First-principles data

crystal, system, theory, remark, O–Si bond length [Å], d(O–Si_ads) [Å]
a-SiO2 with OH coverage of 4.1 nm⁻², "surface O atom (bonded to Si, and to Si of the adsorbate; 0.4 Å below the adsorbate-free surface's top heavy atom) beside the adsorbed product of the step O-H* + SiMe2(NMe2)2 → O-SiMe(NMe2)2* + CH4, at a coverage of 0.69/nm²", r2SCAN+rVV10, "one small patch, and a learned potential made the glass; the surface is metastable, as it has a lower form; the product may have lower forms", 1.60, 1.64